{"compound": "wurtzite gallium mononitride", "system": "Mn_Ga–v_Ga center, spin-polarized, total moment 3 μB at charge state -2 and 4 μB at charge state -3", "method": "HISS + one-dimensional multiphonon theory with HSE06 coupling", "remark": "a lower electronic state was found; from an extrapolated curve; other routes probably dominate; such values missed their lab check badly, and real capture can be far faster", "direct multiphonon capture cross-section at 300 K (hole capture at charge -3) [cm²]": 2e-22}
{"compound": "amorphous InGaZnO4 of low density (5.53 g/cm³)", "system": "metal atom (of those within 4 Å) whose 1s level changes most at interstitial H (charge +1)", "method": "LAK ΔSCF on r2SCAN geometries", "remark": "not checked against measurements; a learned potential made the glass; without the cell's charged background, about 0.2 eV higher per unit of positive charge; some sites include a lasting rearrangement of the glass", "core-level In 3d binding-energy shift (relative to its element's mean in the defect-free film, mean over the 7 sites where it's bonded to 5 O) [eV]": 0.38, "core-level In 3d binding-energy shift (relative to its element's mean in the defect-free film, mean over the 4 sites where it's bonded to 6 O) [eV]": -0.02}